Simulation summary

Calculations on a (100) film of Cs2NF (about 7 Å thick (on the ordered crystal's own axes), with Na for the outermost Cs) with r2SCAN yield a theoretical band gap Eg of 0.00 eV.